{"compound": "trigonal KAlSnO₄", "space_group": "#159", "method": "r²SCAN", "electron effective mass m* [m₀]": 0.48}
{"compound": "tetragonal ScYAlN₃", "space_group": "#107", "method": "PW91", "electron effective mass m* [m₀]": 0.20}
{"compound": "tetragonal ordered In₀.₅Ga₀.₅YN₂", "space_group": "#111", "method": "PW91", "electron effective mass m* [m₀]": 0.21}
{"compound": "Bi₂ScSbSe₂Te₄", "system": "two-dimensional (2D) nanosheet, +1.5% in-plane biaxial strain", "method": "GLLB-SC", "electron effective mass m* [m₀]": 0.20}
{"compound": "orthorhombic ordered Mg₀.₂₅Cd₀.₂₅Zn₀.₅O", "space_group": "#38", "system": "-2.4% isotropic strain within the (001) plane", "method": "PBEsol+D3(BJ)", "electron effective mass m* [m₀]": 0.17}
{"compound": "hexagonal B₂NP", "space_group": "#187", "method": "DFT-LDA", "electron effective mass m* [m₀]": 0.28}
{"compound": "anatase-type ZrO2", "space_group": "I41/amd", "method": "r²SCAN", "electron effective mass m* [m₀]": 0.65}
{"compound": "Y2AlN3", "space_group": "P-3m1", "system": "at 8 GPa", "method": "r²SCAN+rVV10", "electron effective mass m* [m₀]": 0.28}
{"compound": "monoclinic Cu₂ScAlO₄", "space_group": "#10", "method": "DFT-LDA", "remark": "doubtful", "electron effective mass m* [m₀]": 0.58}
{"compound": "InGa2Al2As5", "space_group": "Cm", "system": "+2% uniaxial strain along [010]", "method": "GGA-PBE", "electron effective mass m* [m₀]": 0.04}
{"compound": "trigonal ordered WSe₁.₅Te₀.₅", "space_group": "#164", "method": "vdW-DF-C09", "remark": "doubtful", "electron effective mass m* [m₀]": 0.53}
{"compound": "In2TeSe", "space_group": "Cm", "system": "-2.4% uniaxial strain along [100]", "method": "PBE+D3(BJ)", "electron effective mass m* [m₀]": 0.07}